Computed values

[r2SCAN] Cs2Bi2V2MoO12 (space group Cc), (110) slab: surface energy = 0.33 J/m^2
[PBEsol] CuBe intermetallic (space group Pm-3m), (100) slab: surface energy = 2.19 J/m^2
[r²SCAN+rVV10] Pd5Cd5Sb (space group I4mm), (001) surface: surface energy = 0.47 J/m^2
[r2SCAN] Ta2Nb4PtAl intermetallic (space group Pmmm), (100) slab: surface energy = 2.49 J/m^2
[PBEsol] magnesium hafnium zirconium nitride Mg2HfZr3N6 (space group C2/m), (131) slab: surface energy = 1.39 J/m^2
[r2SCAN] MgHgSi2As4 (space group I-4), (102) slab: surface energy = 0.66 J/m^2
[r2SCAN] silver selenide AgSe (space group R-3m), (11-20) slab: surface energy = 0.15 J/m^2
[r²SCAN+rVV10] yttrium palladium silicide YPdSi2 (space group Cmcm), (131) slab: surface energy = 1.45 J/m^2